Simulation summary

InGaZnO4 (amorphous, low density, 5.24 g/cm³), Ga atom (bonded to 4 O; 3.91 Å from the defect) at an O vacancy (charge +2; the missing O was bonded to 1 Ga and 2 Zn; nearest metals Zn at 2.1 Å, Zn at 3.1 Å, Zn at 3.3 Å, Zn at 3.4 Å and In at 3.4 Å)
functional: r2SCAN meta-GGA
remark: such values missed their lab check; a learned potential made the glass; includes a lasting rearrangement of the glass
⁷¹Ga quadrupolar coupling constant C_Q: 24.1 MHz
quadrupolar asymmetry parameter η_Q: 0.70